{"formula": "amorphous indium-gallium oxide (1:5 In:Ga)", "case": "Ga atom (bonded to 4 O; to 5 O without the defect; 3.42 Å from the defect) at an O vacancy holding one H (charge +1; as H on metal; the missing O was bonded to 1 In and 3 Ga; nearest metals Ga at 2.0 Å, In at 2.3 Å, Ga at 2.4 Å, Ga at 2.9 Å and In at 3.6 Å)", "xc": "LAK on r2SCAN geometries", "remark": "such values missed their lab check; a learned potential made the glass", "⁷¹Ga QCC (C_Q) [MHz]": -27.1}
{"formula": "amorphous gallium-zinc oxide (5:1 Ga:Zn)", "case": "Ga atom (bonded to 5 O; 2.52 Å from the defect) at interstitial H (charge +1; as a hydroxyl; nearest metals Ga at 2.5 Å, Ga at 2.5 Å, Zn at 2.5 Å, Zn at 2.5 Å and Ga at 2.6 Å)", "xc": "LAK on r2SCAN geometries", "remark": "such values missed their lab check; a learned potential made the glass; includes a lasting rearrangement of the glass", "⁷¹Ga QCC (C_Q) [MHz]": -24.1}
{"formula": "amorphous oxide with a metal composition of In:Ga:Zn = 4:2:3", "case": "Ga atom (bonded to 5 O; 3.78 Å from the defect) at an O vacancy (charge 0; the missing O was bonded to 2 In and 1 Ga; nearest metals Ga at 1.6 Å, In at 1.8 Å, In at 1.9 Å, In at 3.1 Å and Ga at 3.3 Å)", "xc": "HSE06 on r2SCAN geometries", "remark": "such values missed their lab check; a learned potential made the glass", "⁷¹Ga QCC (C_Q) [MHz]": -22.0}
{"formula": "amorphous oxide with a metal composition of In:Ga:Zn = 4:1:1", "case": "Ga atom (bonded to 5 O at 1.90 to 2.07 Å), defect-free quenched configuration #4", "xc": "HSE06 on r2SCAN geometries", "remark": "such values missed their lab check; a learned potential made the glass", "⁷¹Ga QCC (C_Q) [MHz]": -11.8}
{"formula": "amorphous InGaZnO4", "case": "Ga atom (bonded to 4 O; 3.30 Å from the defect) at an O vacancy (charge +2; the missing O was bonded to 2 In and 2 Zn; nearest metals Zn at 2.0 Å, In at 2.2 Å, In at 2.5 Å, Zn at 2.6 Å and Ga at 3.1 Å)", "xc": "HSE06 on r2SCAN geometries", "remark": "such values missed their lab check; a learned potential made the glass; includes a lasting rearrangement of the glass", "⁷¹Ga QCC (C_Q) [MHz]": -14.8}
{"formula": "amorphous gallium-zinc oxide (1:1 Ga:Zn)", "case": "Ga atom (bonded to 4 O at 1.82 to 1.89 Å) (the 2nd highest in coupling of 3 such), defect-free quenched configuration #1", "xc": "LAK on r2SCAN geometries", "remark": "such values missed their lab check; a learned potential made the glass", "⁷¹Ga QCC (C_Q) [MHz]": -15.3}
{"formula": "amorphous In-Ga-Zn oxide (In:Ga:Zn = 1:4:1)", "case": "Ga atom (bonded to 5 O; 3.67 Å from the defect) at an O vacancy holding two H (charge 0; as two H on metals; the missing O was bonded to 1 In and 2 Ga; nearest metals Ga at 2.1 Å, Ga at 2.4 Å, In at 2.5 Å, Ga at 2.9 Å and Ga at 3.3 Å)", "xc": "HSE06 on r2SCAN geometries", "remark": "such values missed their lab check; a learned potential made the glass", "⁷¹Ga QCC (C_Q) [MHz]": -13.2}
{"formula": "amorphous In-Ga-Zn oxide (In:Ga:Zn = 3:2:1)", "case": "Ga atom (neighbours O at 1.81, 1.85 and 1.89 Å; H at 1.61 Å; nearest metal Ga at 3.19 Å; 1.61 Å from the defect) at an O vacancy holding two H (charge +2; as one H on metal and a hydroxyl; the missing O was bonded to 2 In, 1 Ga and 1 Zn; nearest metals Ga at 1.9 Å, Zn at 2.4 Å, In at 2.7 Å, In at 3.0 Å and In at 3.7 Å)", "xc": "r²SCAN", "remark": "such values missed their lab check; a learned potential made the glass", "⁷¹Ga QCC (C_Q) [MHz]": 20.1, "quadrupolar asymmetry": 0.53}